PBE+D3(BJ) gives cubic CsBr in #225 (in the unit cell of CsCl) a total (electronic + ionic) dielectric constant of 4.7. Experimentally, unstrained CsBr (Pm-3m) has a static permittivity of 6.5 (298 K, at 2 MHz).
DFT (PBE) predicts that TiSiC2 in P3m1 has a total (electronic + ionic) dielectric constant of 19.5.
DFT (PBEsol) gives trigonal InScN₂ in #156 a total (electronic + ionic) dielectric constant of 13.0.
DFT (PBEsol) predicts that Sc2GaAlO6 in R3 has a total (electronic + ionic) dielectric constant of 17.0.
r2SCAN meta-GGA predicts that GeSiO4 in P2 (on the lattice of SnSiO4) has a total (electronic + ionic) dielectric constant of 5.3.
DFT (PBEsol) predicts that wurtzite ZnTe (remark: doubtful) has a total (electronic + ionic) dielectric constant of 11.0. As measured, ZnTe (cubic, F-43m) has a static permittivity of 9.7 (298 K).
BLYP gives AlSb in F-43m (remark: doubtful) a total (electronic + ionic) dielectric constant of 14.2. In the lab, it shows a static permittivity of 11 (300 K).
DFT (PBEsol) predicts that Cs3Cl2Br in Immm has a total (electronic + ionic) dielectric constant of 6.1.
DFT (PBEsol) gives A-La₂O₃ (biaxially strained by +3% in the (0001) plane) a total (electronic + ionic) dielectric constant of 31.6. Experimentally, unstrained La2O3 (hexagonal, P-3m1) has a static permittivity of 30.
DFT (PBE) gives zinc-blende GaN in F-43m a total (electronic + ionic) dielectric constant of 11.0. As measured, it has a static permittivity of 9.3 (zincblende).
DFT (PBEsol) gives δ-HAlO₂ in #31 (remark: doubtful) a total (electronic + ionic) dielectric constant of 12.2.
revPBE+D3(BJ) predicts that trigonal Li₂ClBr in #156 (+2% biaxial strain parallel to (0001), zero out-of-plane strain) has a total (electronic + ionic) dielectric constant of 4.8.
DFT (PBE) predicts that rhombohedral ZnSnO₃ in #161 (remark: doubtful) has a total (electronic + ionic) dielectric constant of 17.6.
DFT (PBEsol) predicts that orthorhombic InAlPAs in #25 (ε = +1% along [001], all other strain components zero) (remark: doubtful) has a total (electronic + ionic) dielectric constant of 13.3.
PBE+D3(BJ) predicts that trigonal ZrS₂ in #164 (biaxially strained by -1.5% in the (0001) plane) has a total (electronic + ionic) dielectric constant of 38.0. When unstrained ZrS2 (CdI2 type, P-3m1) is measured, the static permittivity is 34.5 (in the basal plane, 298 K, from oscillator fit to reflectance, infrared reflectance).
DFT-LDA gives tetragonal Al₂PAs in #115 a total (electronic + ionic) dielectric constant of 10.9.